First-principles data

Crystal & Space group & System & Method & Remark & Result \\
\hline
argutite (GeO2) & - & Mo substituting for Ge (MoGe), overall spin moment 1 μB when the defect charge is +1, 2 μB when it is 0 & DD-r2SCAN & such values missed their lab check & vertical emission energy if radiative (electron capture at charge +1) 1.25 eV; vertical photoionization energy (electron release from charge 0) 3.05 eV; vertical emission energy if radiative (hole capture at charge 0) 1.95 eV; vertical photoionization energy (hole release from charge +1) 3.74 eV \\
dimer-reconstructed Si(100)-(2×1) surface with each dimer atom capped by one I & - & etch step (*Si)2(*SiI)SiI + I(g) → Si-I-Si, with the radical bridging the two atoms whose bond has parted (I• breaking the Si-Si back bond), surface area of 1.18 nm² per cell & r2SCAN+rVV10 & includes the strain of a crowded layer; its electronic state is in doubt; the saddle may be that of another motion; without the halogen atom's spin-orbit coupling & zero-point correction to the transition-state energy (relative to the separated reactants) -0.01 eV \\
monoclinic ZrO2 & - & Ti-Ca pair (TiZr–CaZr), q = -2 & DFT (r2SCAN) & - & Bader charge of O (one atom 4.2 Å from the defect's centre) -1.36 e; Bader charge of Zr (one atom 4.2 Å from the defect's centre) 2.63 e \\
aqueous cleavage of the Ti-N bond of Ti(OOH)(OH)2-NHTi(OH)3 (a cluster model of titanium nitride in peroxide) by HCl & - & extra explicit H2O: 3, etchant: 1 mol/L, preassociated, pathway: metal binds incoming ligand first & ωB97M-V/C-PCM//B3LYP-D4 & this method missed its lab check; no saddle was found, so a constrained structure stands in for it; includes the metal's uptake of water; the metal may hold too few waters; forms with a further bridge, which can be much lower, were left out & Gibbs energy of the second transition state relative to the separated reactants (Ti-N breaks, 25 °C) -9.7 kJ/mol \\
gaseous Mo(iPrCp)2H2 & - & name: dihydridobis(isopropylcyclopentadienyl)molybdenum & binary-encounter-Bethe (BEB) theory on G0W0 levels//ωB97X-D3(BJ) & not checked against measurements & electron-impact ionization rate coefficient (Maxwellian electrons, kT = 2 eV) 3.1e-15 m³/s; electron-impact ionization rate coefficient (Maxwellian electrons, kT = 3 eV) 1.7e-14 m³/s; electron-impact ionization rate coefficient (Maxwellian electrons, kT = 5 eV) 8.7e-14 m³/s; electron-impact ionization rate coefficient (Maxwellian electrons, kT = 10 eV) 3.9e-13 m³/s \\
hydroxylated monoclinic HfO2(-111), with 2.3 terminal OH and 2.3 bridging OH per nm² & - & band of the O-H stretch of hydrogen-bonded OH bonded to two Hf (2 modes per cell) at the reacting site before the step O-H* + SiCl4 → O-SiCl3* + HCl, 1.3 nm² cell & rev-vdW-DF2 & such values missed their lab check in r2SCAN+rVV10 & harmonic wavenumber (intensity-weighted mean) 2947 cm-1 \\
α-GaN & - & vacancy-Al pair (VGa–AlGa), overall spin moment 2 μB when the defect charge is +1, 3 μB when it is 0, metastable arrangement when it is +1 & DFT (r2SCAN) & may be a broken-symmetry spin state; the spin is unsure; such values missed their lab check & emission width at 0 K (electron capture at charge +1) 0.32 eV \\
hexagonal La2O3 & P-3m1 & C on O's site, net spin 2 μB at charge 0 and 1 μB at charge -1 & hybrid DFT (HSE06) & - & transition level above valence band (0/-1) 3.00 eV; transition level below conduction band (0/-1) 2.24 eV \\